Computed values

Ag3Cu (P4/mmm) by r²SCAN => resistivity from phonons at 300 K (in the basal plane) 2.329 μΩ cm, resistivity from phonons at 300 K (along c) 2.443 μΩ cm, electron-phonon coupling constant λ 0.164, electrons' mean free path at 300 K 37.75 nm
tetragonal RuPt$_{2}$AuAl$_{2}$ (P$\bar{4}$m2, #115) by r²SCAN (remark: doubtful) => resistivity from phonons at 300 K (in the basal plane) 22.34 μΩ cm, resistivity from phonons at 300 K (along c) 81.77 μΩ cm, electron-phonon coupling constant λ 0.266, electrons' mean free path at 300 K 6.545 nm